Simulation summary

With DFT-r2SCAN, we obtain for an O atom (bonded to 1 In, 2 Ga and 1 Zn; 3.19 Å from the defect) at an O vacancy holding one H (charge -1; as H on metal; the missing O was bonded to 1 Ga and 3 Zn; nearest metals Zn at 2.0 Å, Ga at 2.2 Å, Zn at 2.5 Å, Zn at 2.5 Å and Zn at 2.7 Å) in amorphous InGaZnO4 of low density (5.53 g/cm³) (remark: not checked against measurements; a learned potential made the glass; it may ionize in a larger cell; metals trap two of the electrons, and in HSE06 such forms are almost never as stable as charge +1; without the cell's charged background, about 0.2 eV higher per unit of positive charge; with the core hole its sign may differ) an initial-state O 1s binding-energy shift (relative to its element's mean in the defect-free film) of 0.03 eV and an initial-state O 1s binding-energy shift (relative to the same atom without the defect) of -0.12 eV.